First-principles data

crystal  case  theory  remark  Arrhenius pre-exponential of the diffusivity as log10(D0 in cm²/s), q = +1, T = 100–400 °C
hydrogen interstitial (H_i) in a-In-Ga-Zn-O with In:Ga:Zn = 5:1:6  simulation cell of 162 atoms, sample ID 3  HSE06 + transition-state theory with r2SCAN prefactors  a learned potential made the glass; the activation energy is too high, to judge by measurements  -1.0
interstitial H in amorphous In-Ga oxide (In:Ga = 3:1)  180-atom sample no. 2  r2SCAN + transition-state theory  a learned potential made the glass; the activation energy is too high, to judge by measurements  -2.7